First-principles data

compound & symmetry & functional & result \\
\hline
Eu1 Ni5 & P6/mmm, no. 191 & r²SCAN & first (lowest) plasmon energy 7.88 eV \\
Al2 Co1 Fe1 & Pmma, no. 51 & r²SCAN & first (lowest) plasmon energy 18.75 eV; spectral width of the hyperbolic regime 0.00 eV \\
YbRu3B2 & P6/mmm & r²SCAN & first (lowest) plasmon energy 10.92 eV; spectral width of the hyperbolic regime 0.11 eV \\
Cu2 Mo3 Se4 & P-1, no. 2 & r²SCAN & first (lowest) plasmon energy 20.74 eV; spectral width of the hyperbolic regime 0.00 eV \\
C2 Hf4 N1 & C2/m, no. 12 & r²SCAN & first (lowest) plasmon energy 17.11 eV; spectral width of the hyperbolic regime 0.00 eV \\
In3 Pd1 Pt2 Y3 & P-62m, no. 189 & r²SCAN & first (lowest) plasmon energy 12.65 eV; spectral width of the hyperbolic regime 0.00 eV \\
Ba1 Ca2 Pd1 Sr1 & P4/mmm, no. 123 & r²SCAN & first (lowest) plasmon energy 4.59 eV; energy width of the transparent range above the plasmon 0.00 eV \\
fcc gold & - & r²SCAN & first (lowest) plasmon energy 22.71 eV \\